HSE predicts that a Sb atom occupying an As lattice site (Sb_As) (site 4 of 4) in Al2PAs in P1 (1/8 substitution) has a calculated widest gap near the Fermi level of 1.995 eV and a calculated gap between filled and empty levels of 1.995 eV. HSE predicts that the (0 1 0) surface plane of Cu2O3 in Fdd2 (d_slab = 5.9 Å) has an ionization potential of 7.84 eV. GGA-PBEsol predicts that a (10-11)-oriented slab of Al (thickness t ≈ 11 Å) has a lattice constant a of 2.840 Å, a lattice constant b of 10.56 Å, a mean distance to the nearest neighbour of 2.827 Å and a height between the outermost atoms of 9.028 Å. LDA predicts that the (0 1 0) surface plane of MoCoNi2Si5 in Imm2 (d_slab = 3.8 Å) has a calculated band gap of 0.00 eV.